Computed values

* Na2GeO3 (No. 36): AMSET without the carriers' screening of phonons (r2SCAN's bands fitted to HSE06's, with spin-orbit coupling) polar optical phonon (POP) fraction of intrinsic electron scattering at 900 K 96 %, ratio of the maximum n-type power factor along the best axis to the worst-axis power factor at the same carrier concentration (AMSET, 900 K) 1.1, peak n-type thermoelectric power factor S²σ at 900 K along the most favorable axis, from AMSET 2.0 μW/(cm K²), electron conductivity σn at 900 K (10¹⁹ electrons/cm³, AMSET) 9 S/cm, AMSET-calculated mobility at 900 K for an electron concentration of 10¹⁹ cm⁻³ 6 cm²/Vs
* CdBiO3 (No. 146): AMSET without the carriers' screening of phonons (r2SCAN's bands fitted to HSE06's, with spin-orbit coupling) polar optical phonon (POP) fraction of intrinsic electron scattering at 900 K 97 %, ratio of the maximum n-type power factor along the best axis to the worst-axis power factor at the same carrier concentration (AMSET, 900 K) 1.6, peak n-type thermoelectric power factor S²σ at 900 K along the most favorable axis, from AMSET 5.4 μW/(cm K²), electron conductivity σn at 900 K (10¹⁹ electrons/cm³, AMSET) 3 S/cm, AMSET-calculated mobility at 900 K for an electron concentration of 10¹⁹ cm⁻³ 2 cm²/Vs
* Cu2CdO4 (I41/a): AMSET without the carriers' screening of phonons (r2SCAN's bands fitted to HSE06's, with spin-orbit coupling) polar optical phonon (POP) fraction of intrinsic electron scattering at 900 K 98 %, ratio of the maximum n-type power factor along the best axis to the worst-axis power factor at the same carrier concentration (AMSET, 900 K) 1.4, peak n-type thermoelectric power factor S²σ at 900 K along the most favorable axis, from AMSET 15.5 μW/(cm K²), electron conductivity σn at 900 K (10¹⁹ electrons/cm³, AMSET) 9 S/cm, AMSET-calculated mobility at 900 K for an electron concentration of 10¹⁹ cm⁻³ 6 cm²/Vs
* BeZn3Te4 (No. 121), temperature: 900, bands: hse06, carriers: electrons, doping: 19: AMSET without the carriers' screening of phonons (r2SCAN's bands fitted to HSE06's, with spin-orbit coupling) polar optical phonon (POP) fraction of intrinsic electron scattering at 900 K 82 %, electron POP scattering rate at 900 K (undoped crystal) 112.5 per ps, electron conductivity σn at 900 K (10¹⁹ electrons/cm³, AMSET) 42 S/cm, S (AMSET, ne = 10¹⁹ cm⁻³, T = 900 K) -489 uV/K
* SrGeOSe2 (No. 19): AMSET without the carriers' screening of phonons (r2SCAN's bands fitted to HSE06's, with spin-orbit coupling) polar optical phonon (POP) fraction of intrinsic electron scattering at 900 K 99 %, ratio of the maximum n-type power factor along the best axis to the worst-axis power factor at the same carrier concentration (AMSET, 900 K) 18.4, peak n-type thermoelectric power factor S²σ at 900 K along the most favorable axis, from AMSET 1.8 μW/(cm K²), electron conductivity σn at 900 K (10¹⁹ electrons/cm³, AMSET) 9 S/cm, AMSET-calculated mobility at 900 K for an electron concentration of 10¹⁹ cm⁻³ 5 cm²/Vs
* Cu2InBS4 (I-4): AMSET without the carriers' screening of phonons (r2SCAN's bands fitted to HSE06's, with spin-orbit coupling) polar optical phonon (POP) fraction of intrinsic electron scattering at 900 K 90 %, ratio of the maximum n-type power factor along the best axis to the worst-axis power factor at the same carrier concentration (AMSET, 900 K) 1.3, peak n-type thermoelectric power factor S²σ at 900 K along the most favorable axis, from AMSET 6.5 μW/(cm K²), electron conductivity σn at 900 K (10¹⁹ electrons/cm³, AMSET) 67 S/cm, AMSET-calculated mobility at 900 K for an electron concentration of 10¹⁹ cm⁻³ 42 cm²/Vs
* chalcopyrite MgGeAs2, temperature: 900, bands: hse06, carriers: electrons, doping: 19: AMSET without the carriers' screening of phonons (r2SCAN's bands fitted to HSE06's, with spin-orbit coupling) polar optical phonon (POP) fraction of intrinsic electron scattering at 900 K 85 %, electron POP scattering rate at 900 K (undoped crystal) 42.0 per ps, electron conductivity σn at 900 K (10¹⁹ electrons/cm³, AMSET) 145 S/cm, S (AMSET, ne = 10¹⁹ cm⁻³, T = 900 K) -308 uV/K
* SnLi2S3 (No. 15): AMSET without the carriers' screening of phonons (r2SCAN's bands fitted to HSE06's, with spin-orbit coupling) polar optical phonon (POP) fraction of intrinsic electron scattering at 900 K 98 %, ratio of the maximum n-type power factor along the best axis to the worst-axis power factor at the same carrier concentration (AMSET, 900 K) 2.4, peak n-type thermoelectric power factor S²σ at 900 K along the most favorable axis, from AMSET 5.1 μW/(cm K²), electron conductivity σn at 900 K (10¹⁹ electrons/cm³, AMSET) 3 S/cm, AMSET-calculated mobility at 900 K for an electron concentration of 10¹⁹ cm⁻³ 2 cm²/Vs
* SrBiO2Cl (Cmcm): AMSET without the carriers' screening of phonons (r2SCAN's bands fitted to HSE06's, with spin-orbit coupling) polar optical phonon (POP) fraction of intrinsic electron scattering at 900 K 98 %, ratio of the maximum n-type power factor along the best axis to the worst-axis power factor at the same carrier concentration (AMSET, 900 K) 18.9, peak n-type thermoelectric power factor S²σ at 900 K along the most favorable axis, from AMSET 10.2 μW/(cm K²), electron conductivity σn at 900 K (10¹⁹ electrons/cm³, AMSET) 2 S/cm, AMSET-calculated mobility at 900 K for an electron concentration of 10¹⁹ cm⁻³ 1 cm²/Vs
* Ba3ZnO4 (R-3c): AMSET without the carriers' screening of phonons (r2SCAN's bands fitted to HSE06's, with spin-orbit coupling) polar optical phonon (POP) fraction of intrinsic electron scattering at 900 K 99 %, ratio of the maximum n-type power factor along the best axis to the worst-axis power factor at the same carrier concentration (AMSET, 900 K) 1.1, peak n-type thermoelectric power factor S²σ at 900 K along the most favorable axis, from AMSET 3.5 μW/(cm K²), electron conductivity σn at 900 K (10¹⁹ electrons/cm³, AMSET) 3 S/cm, AMSET-calculated mobility at 900 K for an electron concentration of 10¹⁹ cm⁻³ 2 cm²/Vs
* CdCa3O4 (No. 65): AMSET without the carriers' screening of phonons (r2SCAN's bands fitted to HSE06's, with spin-orbit coupling) polar optical phonon (POP) fraction of intrinsic electron scattering at 900 K 99 %, ratio of the maximum n-type power factor along the best axis to the worst-axis power factor at the same carrier concentration (AMSET, 900 K) 1.1, peak n-type thermoelectric power factor S²σ at 900 K along the most favorable axis, from AMSET 2.2 μW/(cm K²), electron conductivity σn at 900 K (10¹⁹ electrons/cm³, AMSET) 15 S/cm, AMSET-calculated mobility at 900 K for an electron concentration of 10¹⁹ cm⁻³ 10 cm²/Vs
* ordered Mg0.4Hg0.2Zn0.4Se (No. 119): AMSET without the carriers' screening of phonons (r2SCAN's bands fitted to HSE06's, with spin-orbit coupling) polar optical phonon (POP) fraction of intrinsic electron scattering at 900 K 97 %, ratio of the maximum n-type power factor along the best axis to the worst-axis power factor at the same carrier concentration (AMSET, 900 K) 1.6, peak n-type thermoelectric power factor S²σ at 900 K along the most favorable axis, from AMSET 3.1 μW/(cm K²), electron conductivity σn at 900 K (10¹⁹ electrons/cm³, AMSET) 54 S/cm, AMSET-calculated mobility at 900 K for an electron concentration of 10¹⁹ cm⁻³ 34 cm²/Vs
* InNaS2 (No. 166): AMSET without the carriers' screening of phonons (r2SCAN's bands fitted to HSE06's, with spin-orbit coupling) polar optical phonon (POP) fraction of intrinsic electron scattering at 900 K 98 %, ratio of the maximum n-type power factor along the best axis to the worst-axis power factor at the same carrier concentration (AMSET, 900 K) 2.1, peak n-type thermoelectric power factor S²σ at 900 K along the most favorable axis, from AMSET 12.2 μW/(cm K²), electron conductivity σn at 900 K (10¹⁹ electrons/cm³, AMSET) 15 S/cm, AMSET-calculated mobility at 900 K for an electron concentration of 10¹⁹ cm⁻³ 9 cm²/Vs
* spinel In2CdS4: AMSET without the carriers' screening of phonons (r2SCAN's bands fitted to HSE06's, with spin-orbit coupling) polar optical phonon (POP) fraction of intrinsic electron scattering at 900 K 97 %, ratio of the maximum n-type power factor along the best axis to the worst-axis power factor at the same carrier concentration (AMSET, 900 K) 1.0, peak n-type thermoelectric power factor S²σ at 900 K along the most favorable axis, from AMSET 5.6 μW/(cm K²), electron conductivity σn at 900 K (10¹⁹ electrons/cm³, AMSET) 93 S/cm, AMSET-calculated mobility at 900 K for an electron concentration of 10¹⁹ cm⁻³ 58 cm²/Vs
* Cu2S (No. 96), temperature: 900, bands: hse06, carriers: electrons, doping: 19: AMSET (r2SCAN's bands fitted to HSE06's, with spin-orbit coupling) polar optical phonon (POP) fraction of intrinsic electron scattering at 900 K 89 %, electron POP scattering rate at 900 K (undoped crystal) 47.4 per ps, electron conductivity σn at 900 K (10¹⁹ electrons/cm³, AMSET) 268 S/cm, S (AMSET, ne = 10¹⁹ cm⁻³, T = 900 K) -260 uV/K
* Ga4Se3S (P63mc): AMSET without the carriers' screening of phonons (r2SCAN's bands fitted to HSE06's, with spin-orbit coupling) polar optical phonon (POP) fraction of intrinsic electron scattering at 900 K 86 %, ratio of the maximum n-type power factor along the best axis to the worst-axis power factor at the same carrier concentration (AMSET, 900 K) 6.0, peak n-type thermoelectric power factor S²σ at 900 K along the most favorable axis, from AMSET 41.2 μW/(cm K²), electron conductivity σn at 900 K (10¹⁹ electrons/cm³, AMSET) 32 S/cm, AMSET-calculated mobility at 900 K for an electron concentration of 10¹⁹ cm⁻³ 20 cm²/Vs